Computed values

bare (0001) face of ruthenium, reaction Ru(EtCp)2 → C14H17Ru* + H* (by C-H scission; Ru(EtCp)2 = bis(ethylcyclopentadienyl)ruthenium) at a full inhibitor layer of imidazole (bound by imidazole → C3H3N2* + ½ H2; 4.4 per nm²), less one molecule per cell,, 10 Pa gas pressure, 1.57 nm² cell by transition-state theory on r2SCAN+rVV10 (remark: not checked against measurements; with estimated vibrations) -> Arrhenius activation energy referenced to the adsorbed state at 250 °C 0.30 eV, log10 of the attempt frequency for reaction from the adsorbed state in s⁻¹ at 250 °C 12.8, common logarithm of the forward reaction rate coefficient (per second, from the adsorbed state) at 250 °C 9.9, log10 of the reaction probability per surface collision at 250 °C -0.1
bare (100) face of copper, reaction C5H14NSi* → CH2* + C4H12NSi* at a full inhibitor layer of (dimethylamino)trimethylsilane (bound by SiMe3(NMe2) → SiC5H14N* + ½ H2; 2.0 per nm²), in-plane cell area 1.01 nm² by rev-vdW-DF2//r2SCAN+rVV10 (remark: r2SCAN+rVV10 missed its lab check on layers' densities and losses; an unconfirmed saddle) -> energy barrier to reaction 0.99 eV
TiN(111), with a full layer of NH in the places of the next N, reaction N-H* + Ru(dmbd)(CO)3 → N-Ru(CO)3(dmbd·H)* (Ru(dmbd)(CO)3 = tricarbonyl(2,3-dimethylbutadiene)ruthenium), 0.93 nm² cell, gas at 10 Pa by transition-state theory on r2SCAN+rVV10 (remark: this method missed its lab check on sticking probabilities; a structure isn't fully relaxed; crowded by its periodic images; the path was followed in a higher electronic state; with estimated vibrations) -> log10 of the attempt frequency for reaction from the adsorbed state in s⁻¹ at 250 °C 14.4, common logarithm of the forward reaction rate coefficient (per second, from the adsorbed state) at 250 °C -5.2
amorphous HfO2 with 6.7 OH per nm², reaction O-[C5H10F3Si]* + Hf(NMe2)4 → O-Hf(NMe2)3* + [C5H10F3Si]NMe2 (Hf(NMe2)4 = tetrakis(dimethylamido)hafnium) at a full inhibitor layer of (dimethylamino)dimethyl(3,3,3-trifluoropropyl)silane (bound by SiMe2(C2H4CF3)(NMe2) + H* → SiC5H10F3* + C2H7N; 1.7 per nm²), 1.19 nm² cell by r2SCAN+rVV10 (remark: not checked against measurements; an unconfirmed saddle; one patch of a glass that a learned potential made; other bonds change too) -> transition-state energy relative to the separated reactants 0.50 eV, E_a from the adsorbed state 1.30 eV
amorphous MoO3 surface bearing 4.1 OH groups per square nanometer, a model of the native oxide on Mo metal, reaction Ru(tmm)(CO)3 → Ru(tmm)(CO)2* + CO (Ru(tmm)(CO)3 = tricarbonyl(trimethylenemethane)ruthenium) at a full inhibitor layer of ethanol (bound by EtOH + OH* → C2H5O* + H2O; 3.4 per nm²), less one molecule per cell,, in-plane cell area 1.46 nm² by HSE06-D3(BJ)//r2SCAN+rVV10 (remark: not checked against measurements; from a constrained structure, not a true saddle; one patch of a glass that a learned potential made) -> transition-state energy relative to the separated reactants 0.98 eV, E_a from the adsorbed state 1.77 eV, ΔE‡ shift of the TS level by the inhibitor (inhibited − uninhibited, best site on each) -0.06 eV
bare (110) face of tungsten, reaction C3H7O* → C3H7* + O* at a full inhibitor layer of isopropanol (bound by iPrOH → C3H7O* + ½ H2; 4.0 per nm²), in-plane cell area 1.48 nm² by transition-state theory on optB88-vdW//r2SCAN+rVV10 (remark: r2SCAN+rVV10 missed its lab check on layers' densities and losses; a higher saddle may lie on the way; an unconfirmed saddle; an upper limit; its electronic state is in doubt; with estimated vibrations) -> activation energy of the forward reaction from the local Arrhenius slope at 250 °C 0.68 eV, log10 k_fwd (k_fwd in s⁻¹) at 250 °C 6.9, log10 of the site-normalized forward reaction rate in s⁻¹ at 250 °C, treating the reaction as irreversible 6.9
Si0.5Ge0.5(100) with OH on the Si end and H on the Ge end of each dimer, placed on alternate sides of the row, tricarbonyl(trimethylenemethane)ruthenium adsorbed on a full inhibitor layer of (dimethylamino)trimethylsilane (bound by SiMe3(NMe2) + H* → SiC3H9* + C2H7N; 3.3 per nm²), less one molecule per cell,, in-plane cell area 1.22 nm² by r2SCAN+rVV10 (remark: not checked against measurements; one random arrangement of the alloy) -> energy change on adsorption of the intact molecule (negative if bound) -0.57 eV
Si(100)-(2×1), with one H on each dimer atom, carrying the product of Si-H* + Ru(C6H6)(chd) → Si-Ru(C6H6)(chd·H)*, reaction Ru(C6H6)(chd·H)* + H2 → RuH(C6H6)* + chd·H2, 10 Pa gas pressure, 1.18 nm² cell by transition-state theory on rev-vdW-DF2//r2SCAN+rVV10 (remark: not checked against measurements; a higher saddle may lie on the way; a lower path may exist; the saddle covers only part of the step) -> common logarithm of the forward reaction rate coefficient (per second, from the adsorbed state) at 250 °C 2.1
bare (110) face of molybdenum, reaction [C6H6N]* + Si(OH)(OtBu)3 → OH* + [C6H6N]Si(OtBu)3* (Si(OH)(OtBu)3 = tris(tert-butoxy)(hydroxy)silane) at a full inhibitor layer of aniline (bound by aniline → C6H6N* + ½ H2; 2.6 per nm²), less one molecule per cell,, in-plane cell area 1.54 nm² by r2SCAN+rVV10 -> reacting Si–N bond distance at the saddle point 1.88 Å, reacting Si–O bond distance at the saddle point 2.10 Å, reacting O–Mo bond distance at the saddle point 2.11 Å
bare CoSi2(111), ending in a Si-Co-Si trilayer, reaction MoO2Cl2 → MoO2Cl* + Cl* at a full inhibitor layer of aniline (bound by aniline → C6H6N* + H*; 3.6 per nm²), 1.10 nm² cell by rev-vdW-DF2//r2SCAN+rVV10 (remark: not checked against measurements; from a constrained structure, not a true saddle; the inhibitors move aside, over an unknown barrier; the top may be a constrained point on the way into the layer) -> transition-state energy relative to the separated reactants 0.34 eV, ΔE‡ shift of the TS level by the inhibitor (inhibited − uninhibited, best site on each) 2.89 eV
(0001) surface of wurtzite CoO bearing 5.7 bridging OH groups per square nanometre, representing cobalt native oxide, reaction Ru(tmm)(CO)3 → C7H5O3Ru* + H* (by C-H scission, and then H2O leaves to the gas; Ru(tmm)(CO)3 = tricarbonyl(trimethylenemethane)ruthenium) at a full inhibitor layer of (dimethylamino)trimethylsilane (bound by SiMe3(NMe2) + H* → SiC3H9* + C2H7N; 2.8 per nm²), less one molecule per cell,, 10 Pa gas pressure, 1.40 nm² cell by transition-state theory on r2SCAN+rVV10 (remark: not checked against measurements; with estimated vibrations) -> Arrhenius activation energy referenced to the adsorbed state at 250 °C 1.14 eV, log10 of the attempt frequency for reaction from the adsorbed state in s⁻¹ at 250 °C 12.3, common logarithm of the forward reaction rate coefficient (per second, from the adsorbed state) at 250 °C 1.3, log10 of the rate constant of the reverse reaction in s⁻¹ at 250 °C 8.3, E_a for desorption of the gaseous product (Arrhenius, 250 °C) 0.90 eV, log10(ν_des / s⁻¹) of the gaseous product at 250 °C 16.8
amorphous SiO2 surface with 4.1 F atoms per nm², reaction F* + Hf(MeCp)2Me(OMe) → OMe* + Hf(MeCp)2MeF (Hf(MeCp)2Me(OMe) = methoxo(methyl)bis(methylcyclopentadienyl)hafnium), 10 Pa gas pressure, 1.45 nm² cell by transition-state theory on rev-vdW-DF2//r2SCAN+rVV10 (remark: this method missed its lab check on sticking probabilities; a higher saddle may lie on the way; an unconfirmed saddle; from a constrained structure, not a true saddle; one patch of a glass that a learned potential made; the adsorbed molecule has a nearly broken bond; the slab has a lower form) -> common logarithm of the forward reaction rate coefficient (per second, from the adsorbed state) at 250 °C 6.3
bare TaN(100) (cubic, distorted), reaction MoCl5 → MoCl4* + Cl* at a full inhibitor layer of butylphosphonic acid (bound by BuPO3H2 → PC4H10O3* + ½ H2; 5.2 per nm²), in-plane cell area 1.54 nm² by r2SCAN+rVV10 (remark: not checked against measurements; a structure isn't fully relaxed; from a constrained structure, not a true saddle; the ideal slab's distortion is peculiar to this cell) -> transition-state energy relative to the separated reactants 3.15 eV, ΔE‡ shift of the TS level by the inhibitor (inhibited − uninhibited, best site on each) 10.54 eV
clean WC(0001) (W-terminated), reaction Hf(NMe2)4 → Hf(NMe2)3* + NMe2* (Hf(NMe2)4 = tetrakis(dimethylamido)hafnium) at a full inhibitor layer of aniline (bound by aniline → C6H6N* + ½ H2; 3.4 per nm²), in-plane cell area 0.88 nm² by optB88-vdW//r2SCAN+rVV10 (remark: not checked against measurements; crowded by its periodic images; from a constrained structure, not a true saddle; the layer has a lower form) -> E_a from the adsorbed state 6.87 eV
amorphous Al2O3 with 7.2 OH per nm², reaction O-H* + GaCl3 → O-GaCl2* + HCl at a full inhibitor layer of aniline (bound by aniline + OH* → C6H6N* + H2O; 4.5 per nm²), less one molecule per cell,, 1.11 nm² cell, gas at 10 Pa by transition-state theory on rev-vdW-DF2//r2SCAN+rVV10 (remark: not checked against measurements; one patch of a glass that a learned potential made; the slab has a lower form; with estimated vibrations) -> Arrhenius activation energy referenced to the adsorbed state at 250 °C 0.88 eV, common logarithm of the forward reaction rate coefficient (per second, from the adsorbed state) at 250 °C 4.6, log10 of the rate constant of the reverse reaction in s⁻¹ at 250 °C 8.5, E_a for desorption of the gaseous product (Arrhenius, 250 °C) 0.34 eV, log10 of the rate coefficient for desorption of the gaseous product in s⁻¹ at 250 °C 11.7, log10 of the reaction probability per surface collision at 250 °C -4.0
Ge(100)-(2×1) with H-Ge-Ge-H surface dimers (one H per dimer atom), MoCl5 adsorbed, 10 Pa gas pressure, 1.28 nm² cell by transition-state theory on optB88-vdW//r2SCAN+rVV10 (remark: not checked against measurements; an electron probably moves on adsorption) -> log10 of the equilibrium fractional coverage by the intact molecule at 250 °C, ignoring reactions -3.5